First-principles data

optB88-vdW//r2SCAN+rVV10 gives the reaction Ru(PhEt)(Et-chd) → Ru(PhEt)* + Et-chd* (Ru(PhEt)(Et-chd) = (1-ethyl-1,4-cyclohexadiene)(ethylbenzene)ruthenium) at a full inhibitor layer of acetylacetone (enol) (bound by Hacac → C5H7O2* + ½ H2; 2.5 per nm²) on clean ruthenium (0001) surface (in-plane cell area 1.57 nm²) (remark: not checked against measurements; from a constrained structure, not a true saddle; the inhibitors move aside, over an unknown barrier) an apparent activation energy relative to the separated reactants of 2.91 eV, an activation energy from the adsorbed state of 4.15 eV and a ΔE<sub>TS</sub>, inhibited minus uninhibited surface, each at its best site of 4.73 eV. rev-vdW-DF2//r2SCAN+rVV10 predicts that the reaction [C2H5S]* + Hf(NMe2)4 → NMe2* + [C2H5S]Hf(NMe2)3 (Hf(NMe2)4 = tetrakis(dimethylamido)hafnium) at a full inhibitor layer of ethanethiol (bound by EtSH + OH* → C2H5S* + H2O; 3.3 per nm²) on a-HfO<sub>2</sub> with a surface OH coverage of 6.7 per nm² (in-plane cell area 1.19 nm²) (remark: not checked against measurements; from a constrained structure, not a true saddle; one patch of a glass that a learned potential made; the products lie above the transition state) has an apparent activation energy relative to the separated reactants of 0.06 eV. rev-vdW-DF2//r2SCAN+rVV10 gives the reaction Ru(dmbd)(CO)3 → Ru(dmbd)(CO)2* + CO (Ru(dmbd)(CO)3 = tricarbonyl(2,3-dimethylbutadiene)ruthenium) at a full inhibitor layer of acetic acid (bound by AcOH + OH* → C2H3O2* + H2O; 0.7 per nm²) on methyl-functionalized amorphous SiO<sub>2</sub> (model of SiOCH) with 2.8 Si-CH<sub>3</sub>/nm² and 1.4 OH/nm² (in-plane cell area 1.45 nm²) (remark: not checked against measurements; an unconfirmed saddle; one patch of a glass that a learned potential made; the slab may have a lower form) an apparent activation energy relative to the separated reactants of 1.15 eV, an activation energy from the adsorbed state of 1.67 eV and a ΔE<sub>TS</sub>, inhibited minus uninhibited surface, each at its best site of 0.18 eV. r2SCAN+rVV10 gives the reaction Si-N + NH3 → Si-NH2 + H-N of one molecule with one Si-N bond in Si<sub>40</sub>O<sub>40</sub>N<sub>18</sub>C<sub>10</sub>H<sub>14</sub> model of amorphous SiOCN with 11 at.% hydrogen (one reaction site chosen for a low transition state: 1.8 Å bond, attacked Si with 1 O, 2 N and 1 C nearest neighbors, leaving N 3-fold coordinated by Si at 111° and 131° to the bond) (remark: barely checked against measurements; the glass is a bond-switching model; probably about 0.2 eV too low, to judge by coupled cluster on molecules) a reaction barrier measured from the free molecule and the empty glass of 0.35 eV. RPBE//r2SCAN+rVV10 predicts that the reaction PH3(g) → PH2* + H* (dissociative adsorption) at two neighbouring atoms of a step's edge (bare Si and bare Si) on otherwise H-passivated 4H-SiC(000-1) surface with bilayer-high steps (in-plane supercell area 2.62 nm²) (remark: r2SCAN+rVV10 missed its lab check on barriers; a barrierless path may exist; a spin crossing wasn't calculated; a structure isn't fully relaxed; its electronic state is in doubt) has a TS energy vs. separated reactants of 0.12 eV. r2SCAN on r2SCAN+rVV10 geometries predicts that the reaction Si-O + H2 → Si-H + H-O of one molecule with one Si-O bond in amorphous organosilicate dielectric (SiCOH) averaging 0.33 methyl groups per silicon atom (simulated as Si<sub>30</sub>C<sub>10</sub>O<sub>55</sub>H<sub>30</sub>) (min. found across such bonds) (remark: barely checked against measurements; the glass is a bond-switching model; probably about 0.2 eV too low, to judge by coupled cluster on molecules) has a reaction barrier measured from the free molecule and the empty glass of 2.20 eV. rev-vdW-DF2//r2SCAN+rVV10 predicts that the reaction MoCl5 → MoCl4* + Cl* at a full inhibitor layer of 3-hexyne (bound by hexyne + H* → C6H11*; 2.7 per nm²) on a-TiO<sub>2</sub> with a surface OH coverage of 4.1 per nm² (in-plane cell area 1.46 nm²) (remark: not checked against measurements; from a constrained structure, not a true saddle; one patch of a glass that a learned potential made) has an apparent activation energy relative to the separated reactants of 0.17 eV, an activation energy from the adsorbed state of 0.83 eV and a ΔE<sub>TS</sub>, inhibited minus uninhibited surface, each at its best site of 1.28 eV. r2SCAN+rVV10 gives the reaction O-H* + Ru(acac)3 → O-Ru(acac)2* + Hacac (Ru(acac)3 = tris(acetylacetonato)ruthenium) on OH/NH-covered β-Si<sub>3</sub>N<sub>4</sub>(0001), with 6.0 OH nm⁻² and 6.0 NH nm⁻² (in-plane cell area 1.50 nm²) (remark: this method missed its lab check on barriers; the saddle covers only part of the step; the slab has a lower form) an apparent activation energy relative to the separated reactants of 0.05 eV. r2SCAN+rVV10 gives the reaction Ru(chd)(CO)3 → Ru(CO)3* + chd* (with further changes of bonds; Ru(chd)(CO)3 = tricarbonyl(1,3-cyclohexadiene)ruthenium) on bare C54-TiSi2(001) (1.57 nm² cell) (remark: this method missed its lab check on barriers; a lower path may exist; other bonds change too; the slab has a lower form) an apparent activation energy relative to the separated reactants of -2.49 eV. r2SCAN on r2SCAN+rVV10 geometries predicts that the reaction Si-O + H2O → Si-OH + H-O of one molecule with one Si-O bond in P-doped silica glass (PSG, atomic P/Si = 1/8, Si<sub>32</sub>P<sub>4</sub>O<sub>74</sub> supercell) (breaking one 1.65 Å bond picked to give a low-energy product, where the target Si has 4 bonds to O and the outgoing O has 1 to P and 1 to Si, meeting at 130°) (remark: barely checked against measurements; the glass is a bond-switching model; probably about 0.2 eV too low, to judge by coupled cluster on molecules) has a reaction barrier measured from the free molecule and the empty glass of 0.80 eV and an E<sub>a</sub> (from the molecule's lowest state next to the bond) of 1.06 eV. r2SCAN on r2SCAN+rVV10 geometries predicts that the reaction Si-O + H2O → Si-OH + H-O of one molecule with one Si-O bond in borosilicate glass with a 4:15 molar ratio of boron to silicon (model composition Si<sub>30</sub>B<sub>8</sub>O<sub>72</sub>) (3 typical bonds, averaged) (remark: barely checked against measurements; the glass is a bond-switching model; probably about 0.2 eV too low, to judge by coupled cluster on molecules; at some sites a higher saddle may lie on the way) has a reaction barrier measured from the free molecule and the empty glass of 1.44 eV and an E<sub>a</sub> (from the molecule's lowest state next to the bond) of 1.66 eV. rev-vdW-DF2//r2SCAN+rVV10 gives the reaction [C4H9S]* + Ru(tmm)(CO)3 → [C4H9S]Ru(tmm)(CO)2* + CO (Ru(tmm)(CO)3 = tricarbonyl(trimethylenemethane)ruthenium) at a full inhibitor layer of butanethiol (bound by BuSH + OH* → C4H9S* + H2O; 3.0 per nm²) on hydroxylated monoclinic ZrO2(-111), with 4.5 bridging OH per nm² (1.33 nm² cell) (remark: not checked against measurements; an unconfirmed saddle) an apparent activation energy relative to the separated reactants of 1.10 eV and an activation energy from the adsorbed state of 1.73 eV.